Fe-Al-Ga compound Fe9Al2Ga [P-3m1] by hybrid DFT (HSE06) => computed band gap Eg 0.0 eV
C6H14N4O4Te2 [P-1], under 2 GPa by DFT-LDA => computed band gap Eg 1.3 eV
Pb7SiC4 [P3m1] by hybrid DFT (HSE06) => computed band gap Eg 0.0 eV
Rb4NaAgLi2Te4 [I-42m] by DFT (r2SCAN) => computed band gap Eg 2.2 eV
Li2HPS4 [P1] by r²SCANh => computed band gap Eg 3.6 eV
Ag2ScAlSTe3 [P1] by DFT (PBEsol) => computed band gap Eg 1.2 eV
ordered Hf0.75Zr0.25S2 [R-3m] by TASK => computed band gap Eg 1.9 eV
NiNb2Se6 (nickel niobium selenide) [C2/m] by PBEsol+DMFT => computed band gap Eg 0.0 eV